DFT results

O_i at the bcc Mo Σ33 (-2 -13 5)/(-3 -3 2) asymmetric boundary (33.6°), stability rank 8 (of 90 sites, from the most stable down) by ML interatomic potential, 0.72 solute atoms per nm² of area by RPBE (remark: not checked against measurements) → segregation energy from its most stable site in bulk Mo (negative if bound) -1.83 eV